Calculated properties

| Formula | Theory | Energy barrier for descending a step [eV] | log10 island density (cm^-2) | Relative exposed seed area (1 ML deposited) [%] | Proportion of atoms substituted into the seed layer by exchange [%] |
|---|---|---|---|---|---|
| Pd(100) strained by −2% and exposed to Au at a flux of 0.05 ML/s at 345 K | VASP (PBE) | 0.488 | 12.28 | 1.64 | 0.0 |